Simulation summary

- Sc-Zr-Cu compound ScZr3Cu4 (P4/mmm, tetragonal): SevenNet-0 (machine-learned potential) V/N 17.5 Å³/atom
- MgY3Pd2CuAl2 (Amm2): r2SCAN V/N 20.2 Å³/atom
- Mg-Pd-Zn compound MgPd5Zn2 (I4/mmm, tetragonal): PET-OMAD-S (machine-learned potential) V/N 14.3 Å³/atom
- In3GaSe3S (Pmc21, orthorhombic): PET-OMat-S+D3(BJ) (machine-learned potential) V/N 27.5 Å³/atom